Within rev-vdW-DF2, ordered W0.5Mo0.5Te2 [P-6m2, #187] (+3% biaxial strain parallel to (0001)) (remark: doubtful) is found to have an E(ε) − E(0) of 20.20 meV atom⁻¹.
yttrium lutetium tantalum oxide (YLuTa2O8) [P2, #3] (+1% biaxial strain parallel to (001)) was studied in PBEsol, where its E(ε) − E(0) equals 1.742 meV atom⁻¹ and its mean in-plane stress (negative in compression) equals 2.579 GPa.
Ti2Mo9Cu [C2/m] (+1.12% shear strain between [100] and [001]) was studied in SevenNet-0 (machine-learned potential), where its E(ε) − E(0) equals 0.220 meV atom⁻¹ and its stress in shear equals 0.410 GPa.
Within PBE+D3(BJ), In3GaSe4 [P3m1] (+2% biaxial strain in the (0001) plane, other dimensions held) is found to have an E(ε) − E(0) of 5.684 meV atom⁻¹ and a mean in-plane stress (negative in compression) of 1.583 GPa.
Within r²SCAN, ordered Sn0.5Si0.5O2 [Cmmm, #65] (+3% biaxial strain parallel to (001)) is found to have an E(ε) − E(0) of 21.91 meV atom⁻¹ and a mean in-plane stress (negative in compression) of 11.35 GPa.
titanium tungsten niobium oxide (TiW2NbO8) [Pmmm, #47] (+3% uniaxial strain parallel to [010]) was studied in MACE-MPA-0 (machine-learned potential) (remark: doubtful: it relaxed to a cell whose proportions differ from the given one's by over 8%), where its E(ε) − E(0) equals 8.524 meV atom⁻¹ and its applied uniaxial stress (σ > 0 for tension) equals 7.718 GPa.
Within r²SCAN, Au4Br2ClN3 [C2, #5] (uniaxial ε_[100] = +3%, ε_⊥ = 0) is found to have an E(ε) − E(0) of 3.684 meV atom⁻¹ and an applied uniaxial stress (σ > 0 for tension) of 2.103 GPa.
ordered ZnS0.4Se0.4Te0.2 [I-4m2, #119] (uniaxial ε_[001] = +3%, ε_⊥ = 0) was studied in LDA, where its E(ε) − E(0) equals 5.723 meV atom⁻¹ and its applied uniaxial stress (σ > 0 for tension) equals 2.796 GPa.
BaCu2S2 [I4/mmm] (-1% uniaxial strain along [100]) was studied in RPBE, where its E(ε) − E(0) equals 0.705 meV atom⁻¹ and its applied uniaxial stress (σ > 0 for tension) equals -1.022 GPa.
Ga4PAs3 [Amm2] (+1.5% biaxial strain in the (001) plane) was studied in GFN1-xTB (tight binding), where its E(ε) − E(0) equals 2.771 meV atom⁻¹ and its mean in-plane stress (negative in compression) equals 1.242 GPa.
Within PBEsol+D3(BJ), phosphorus pentafluoride [P63/mmc, #194] (shear strain of +2.25% between the [1-100] and [0001] directions) is found to have an E(ε) − E(0) of 0.087 meV atom⁻¹ and a stress in shear of 0.092 GPa.
Within PBEsol, cesium hexafluorobromate [R-3, #148] (-2.25% uniaxial strain parallel to [0001]) is found to have an E(ε) − E(0) of 0.956 meV atom⁻¹ and an applied uniaxial stress (σ > 0 for tension) of -0.724 GPa.
Within PET-OMat-S (machine-learned potential), a two-dimensional crystal of BrCdI (under an in-plane biaxial strain of -0.8%) is found to have an E(ε) − E(0) of 0.688 meV atom⁻¹ and a mean in-plane stress (σ_xx + σ_yy)/2 (negative in compression) of -0.273 N/m.
strontium titanium manganese oxide (Sr2TiMnO6) [P4/mmm, #123] (shear strain of +1.5% between the [110] and [001] directions) was studied in PET-OMat-S (machine-learned potential) (remark: not the ground state), where its E(ε) − E(0) equals 0.891 meV atom⁻¹ and its stress in shear equals 1.583 GPa.
silver copper oxide (AgCuO4) [Imma, #74] (+2% uniaxial strain parallel to [010]) was studied in MACE-MPA-0 (machine-learned potential), where its E(ε) − E(0) equals 1.181 meV atom⁻¹ and its applied uniaxial stress (σ > 0 for tension) equals 1.353 GPa.
the Ag-Cu-In compound Ag3CuIn8 [C222, #21] (-1.6% uniaxial strain parallel to [100]) was studied in r²SCAN (remark: doubtful), where its E(ε) − E(0) equals 0.889 meV atom⁻¹.
C2Rh6ScSe2 [Pm, #6] (+3% biaxial strain parallel to (010)) was studied in PET-MAD-S 1.6 (machine-learned potential), where its E(ε) − E(0) equals 10.88 meV atom⁻¹ and its mean in-plane stress (negative in compression) equals 3.928 GPa.
AsBi4ITe4 [C2/m, #12] (+3% (100) biaxial strain, out-of-plane dimension fixed) was studied in PBE+D3(BJ), where its E(ε) − E(0) equals 15.59 meV atom⁻¹ and its mean in-plane stress (negative in compression) equals 2.366 GPa.
KLiAu2S2 [Amm2] (+0.8% biaxial strain in the (001) plane) was studied in r²SCAN+D3(BJ)-ATM, where its E(ε) − E(0) equals 0.377 meV atom⁻¹ and its mean in-plane stress (negative in compression) equals 0.300 GPa.
Within PET-MAD-S 1.6 (machine-learned potential), InAlN2 [Pmn21] (-1.5% biaxial strain in the (001) plane) is found to have an E(ε) − E(0) of 6.826 meV atom⁻¹ and a mean in-plane stress (negative in compression) of -5.800 GPa.
Within PBE, AsS9Sb2Tl9 [P3m1, #156] (+1% biaxial strain parallel to (11-20)) is found to have an E(ε) − E(0) of 0.281 meV atom⁻¹ and a mean in-plane stress (negative in compression) of 0.184 GPa.
Within LDA, awaruite (FeNi3) (-4.5% biaxial strain parallel to (001)) (remark: doubtful: it includes the strain energy of another functional's geometry) is found to have an E(ε) − E(0) of -8.224 meV atom⁻¹.
vanadium silicide (VSi) [Amm2, #38] (+1% uniaxial strain parallel to [001]) was studied in MACE-MPA-0 (machine-learned potential) (remark: doubtful: it relaxed to a cell whose proportions differ from the given one's by over 8%), where its E(ε) − E(0) equals 0.287 meV atom⁻¹ and its applied uniaxial stress (σ > 0 for tension) equals 0.699 GPa.
trigonal selenium [P3221, #154] (+1.6% biaxial strain parallel to (10-10)) was studied in vdW-DF-cx, where its E(ε) − E(0) equals 2.541 meV atom⁻¹ and its mean in-plane stress (negative in compression) equals 1.091 GPa.
Within r²SCAN, monoclinic sodium nickel oxide (-3.6% biaxial strain parallel to (001)) (remark: doubtful) is found to have an E(ε) − E(0) of 27.60 meV atom⁻¹.
Within MACE-MPA-0+D3(BJ) (machine-learned potential), AlAsINa [Fmmm, #69] (+1% biaxial strain parallel to (010)) is found to have an E(ε) − E(0) of 1.162 meV atom⁻¹ and a mean in-plane stress (negative in compression) of 0.706 GPa.
Within PET-OMAD-S (machine-learned potential), cadmium zinc selenide (Cd2ZnSe3) [P3m1, #156] (+1.5% (11-20) biaxial strain, out-of-plane dimension fixed) is found to have an E(ε) − E(0) of 4.432 meV atom⁻¹ and a mean in-plane stress (negative in compression) of 1.748 GPa.
O6Pb2SbSc [Fm-3m, #225] (+1.5% biaxial strain parallel to (001)) was studied in SevenNet-l3i5 (machine-learned potential), where its E(ε) − E(0) equals 5.197 meV atom⁻¹ and its mean in-plane stress (negative in compression) equals 3.938 GPa.
Within PET-OMat-S (machine-learned potential), VNbCN [P3m1] (+3% biaxial strain in the (0001) plane, other dimensions held) is found to have an E(ε) − E(0) of 35.21 meV atom⁻¹ and a mean in-plane stress (negative in compression) of 17.55 GPa.
GeSi2 [P3m1, #156] (-2% uniaxial strain parallel to [0001]) was studied in GFN1-xTB (tight binding), where its E(ε) − E(0) equals 3.743 meV atom⁻¹ and its applied uniaxial stress (σ > 0 for tension) equals -2.627 GPa.
ordered W0.5Mo0.5O3 [P4mm, #99] (+1.5% (001) biaxial strain, out-of-plane dimension fixed) was studied in PET-MAD-S 1.6 (machine-learned potential), where its E(ε) − E(0) equals 8.443 meV atom⁻¹ and its mean in-plane stress (negative in compression) equals 6.274 GPa.
ordered ScAl0.5Ga0.5O3 [R3, #146] (+1.2% biaxial strain parallel to (0001)) was studied in PET-OMAD-S (machine-learned potential), where its E(ε) − E(0) equals 3.883 meV atom⁻¹ and its mean in-plane stress (negative in compression) equals 4.952 GPa.